DFT results

| Formula | Space group | Case | Functional | Remark | Result | experiment |
|---|---|---|---|---|---|---|
| (001) rocksalt strontium monosulfide surface | - | thickness t = 17.7 Å | PBE | doubtful: it includes the strain energy of another functional's geometry | surface energy 0.35 J/m² | - |
| Ge5SiAsP5 | - | neutral As_P (site 3 of 5) in a sheet, supercell size: 36 atoms | LDA | doubtful | electron affinity 4.43 eV | - |
| Al6Te2SSe3 | - | two-dimensional crystal | PBEsol | doubtful | ionization energy 5.69 eV | - |
| Si6SnGe5 | P31m | - | GFN1-xTB (tight binding) | - | volume 23.7 Å³ per atom | - |
| WSSe | Cm | neutral S_Se (site 1 of 4), 24-atom host supercell, chemical potentials taken from the elemental phases | LDA | doubtful: it includes the strain energy of another functional's geometry | formation energy -0.58 eV | - |
| D022 tantalum trialuminide | - | - | PBE | - | lattice constant a 3.859 Å; lattice constant c 8.568 Å | a = 3.839, c = 8.535 Å (D022) |
| Hf2ZrCN2 | P-3m1 | neutral Zr vacancy, 24-atom cell | LAK | - | density of states within about 0.4 eV of the Fermi level 0.164 states/eV per atom | - |
| titanium monosilicide | Cmmm | neutral Vac_Si, supercell size: 32 atoms | r2SCAN | - | mean outward shift of the defect site's first shell of neighbours -0.009 Å; largest shift of a host atom 0.054 Å | - |
| Y2ZnCu | Fm-3m | - | PBE | - | formation energy -0.29 eV per atom | - |
| ZrNb3C2N2 | P3m1 | - | AM05 | - | density of states within about 0.4 eV of the Fermi level 0.372 states/eV per atom | - |
| NbWMo2 | Cmm2 | (010) surface, 6.8 Å film | r2SCAN | - | calculated band gap 0.00 eV | - |
| NaZnAs | P4/nmm | - | HSE06@PBE | - | calculated widest gap near the Fermi level 1.205 eV; calculated gap between filled and empty levels 1.205 eV | - |